According to PBE, Ca$_2$Ni$_5$B$_2$ (R$\bar{3}$m) has a ΔE$_f$ of -0.34 eV atom⁻¹.

According to LAK, RbNa$_5$P$_2$ (Immm) has a calculated electronic band gap of 0.56 eV.

According to r2SCAN, CsAuO$_2$ (Im$\bar{3}$m) has a volume of 20.5 Å3/atom.

At the r2SCAN level, Lu$_2$MnCo$_3$ (R$\bar{3}$m) shows a magnetic moment of 1.12 μ_B/atom.

At the PBE level, NaAgTe (Pnma) shows a ΔE$_f$ of -0.55 eV atom⁻¹.

At the r2SCAN level, TaIrB$_4$ (Pmma) shows a magnetic moment of 0.00 μ_B/atom.

According to r2SCAN, NaGdTe$_2$ (R$\bar{3}$m) has a volume of 32.3 Å3/atom.

At the r2SCAN level, LuNi3Si2 (P6/mmm) shows a calculated electronic band gap of 0.00 eV.

According to r2SCAN, RbNp2O6 (P21/m) has a volume of 17.4 Å3/atom.

At the r²SCAN+rVV10 level, CuSn (P-6m2) shows a ΔE$_f$ of 0.23 eV atom⁻¹.

According to r2SCAN, Na$_2$Li$_5$Ca$_4$Bi$_5$ (I$\bar{4}$) has a magnetic moment of 0.00 μ_B/atom.

At the r²SCAN+U level, Fe$_2$BTe$_4$O$_{12}$ (I2$_1$2$_1$2$_1$) shows a calculated E$_g$^dir of 1.18 eV.